Formula & Symmetry & Theory & Remark & Result \\
\hline
Ni2FeSe3 & Pmmn & r2SCAN+rVV10 & - & highest magnetic moment on any atom 3.00 μB; J_s 0.00 T; abs((N_↑ − N_↓)/(N_↑ + N_↓)) at E_F 0.00 %; lowest energy among non-FM spin configurations, referenced to FM -49 meV per magnetic atom \\
ZnMn4S5 & I-4m2 & r²SCAN & - & highest magnetic moment on any atom 4.12 μB; J_s 0.00 T; lowest energy among non-FM spin configurations, referenced to FM -180 meV per magnetic atom \\
CsMn4AsS3 & Cmcm & HSE & - & highest magnetic moment on any atom 4.20 μB; lowest energy among non-FM spin configurations, referenced to FM -309 meV per magnetic atom \\
CdNiO2 & R-3m & r²SCAN & - & highest magnetic moment on any atom 1.63 μB; J_s 0.00 T; lowest energy among non-FM spin configurations, referenced to FM -10 meV per magnetic atom \\
Al2NbVTe6 & C2/c & r2SCAN+rVV10 & - & highest magnetic moment on any atom 2.50 μB; J_s 0.04 T; abs((N_↑ − N_↓)/(N_↑ + N_↓)) at E_F 14 %; lowest energy among non-FM spin configurations, referenced to FM -32 meV per magnetic atom \\
LiZn2CoMn2O8 & P212121 & r2SCAN+U & - & highest magnetic moment on any atom 2.61 μB; J_s 0.00 T; lowest energy among non-FM spin configurations, referenced to FM -1 meV per magnetic atom \\
Sr3Ru2O7 & Ccce & r²SCAN & the magnetic order is undecided & highest magnetic moment on any atom 1.12 μB; J_s 0.30 T; abs((N_↑ − N_↓)/(N_↑ + N_↓)) at E_F 100 %; lowest energy among non-FM spin configurations, referenced to FM 1 meV per magnetic atom \\
Ba2FeCrO5 & Ima2 & r2SCAN+U & - & highest magnetic moment on any atom 3.63 μB; J_s 0.00 T; lowest energy among non-FM spin configurations, referenced to FM -122 meV per magnetic atom \\
Y5Bi3 & P63/mcm & r2SCAN+rVV10 & the magnetic order is undecided & highest magnetic moment on any atom 0.27 μB; J_s 0.06 T; abs((N_↑ − N_↓)/(N_↑ + N_↓)) at E_F 15 %; lowest energy among non-FM spin configurations, referenced to FM 2 meV per magnetic atom \\
Cr4Si3 & P2 & r²SCAN & - & highest magnetic moment on any atom 2.84 μB; J_s 0.08 T; abs((N_↑ − N_↓)/(N_↑ + N_↓)) at E_F 21 %; lowest energy among non-FM spin configurations, referenced to FM -31 meV per magnetic atom \\
HfMnAs & Pnma & r²SCAN & - & highest magnetic moment on any atom 2.92 μB; J_s 0.00 T; abs((N_↑ − N_↓)/(N_↑ + N_↓)) at E_F 0.00 %; lowest energy among non-FM spin configurations, referenced to FM -15 meV per magnetic atom \\
SrYO2 & P21/m & r²SCAN & the magnetic order is undecided & highest magnetic moment on any atom 0.06 μB; J_s 0.01 T; abs((N_↑ − N_↓)/(N_↑ + N_↓)) at E_F 13 % \\